Simulation summary

When a Zn atom (bonded to 5 O; to 4 O without the defect; 3.49 Å from the defect) at an O vacancy holding two H (charge 0; as two H on metals; the missing O was bonded to 4 Zn; nearest metals Zn at 1.9 Å, Zn at 2.0 Å, Zn at 2.1 Å, Zn at 2.1 Å and Zn at 3.7 Å) in amorphous oxide with a metal composition of In:Ga:Zn = 1:1:4 is calculated with LAK on r2SCAN geometries (remark: such values missed their lab check; a learned potential made the glass; includes a lasting rearrangement of the glass), the ⁶⁷Zn quadrupolar coupling constant C_Q is 16.8 MHz. When a Zn atom (bonded to 4 O; 2.74 Å from the defect) at an O vacancy holding two H (charge 0; as two H on metals; the missing O was bonded to 1 In, 1 Ga and 1 Zn; nearest metals Ga at 1.7 Å, Zn at 1.8 Å, In at 2.7 Å, Zn at 2.8 Å and In at 3.5 Å) in amorphous InGaZnO4 of low density (5.24 g/cm³) is calculated with DFT (r2SCAN) (remark: such values missed their lab check; a learned potential made the glass), the ⁶⁷Zn quadrupolar coupling constant C_Q is 30.3 MHz and the asymmetry parameter η of the electric field gradient tensor is 0.74. When a Zn atom (bonded to 4 O; 2.85 Å from the defect) at interstitial H (charge -1; as H on metal; nearest metals Zn at 1.6 Å, Zn at 1.9 Å, In at 2.7 Å, Zn at 2.9 Å and Zn at 2.9 Å) in amorphous In-Zn oxide (In:Zn = 1:3) is calculated with HSE06 on r2SCAN geometries (remark: such values missed their lab check; a learned potential made the glass; usually not the lowest form at this charge; includes a lasting rearrangement of the glass), the ⁶⁷Zn quadrupolar coupling constant C_Q is 25.0 MHz. When a Zn atom (bonded to 4 O; to 5 O without the defect; 2.32 Å from the defect) at an O vacancy (charge +2; the missing O was bonded to 1 In and 3 Zn; nearest metals Zn at 2.0 Å, Zn at 2.0 Å, Zn at 2.3 Å, In at 2.4 Å and In at 3.3 Å) in amorphous oxide with a metal composition of In:Ga:Zn = 1:1:2 is calculated with DFT (r2SCAN) (remark: such values missed their lab check; a learned potential made the glass; includes a lasting rearrangement of the glass; the sign means little, as η is near 1), the ⁶⁷Zn quadrupolar coupling constant C_Q is -16.2 MHz and the asymmetry parameter η of the electric field gradient tensor is 0.98.